Calculated properties

Compound & Case & Theory & Remark & Reaction energy of the ligand's uptake [eV] \\
\hline
clean In$_{2}$O$_{3}$(111) slab with the bixbyite structure & reaction In(OiPr)* + iPrOH(g) → In(OiPr)2* + H* (on O) at a top In atom (originally bonded to 5 O), simulation cell with a 1.78 nm² cross-section parallel to the surface & HSE06-D3(BJ)//r²SCAN+rVV10 & not checked against measurements; a state may be metastable & -0.88 \\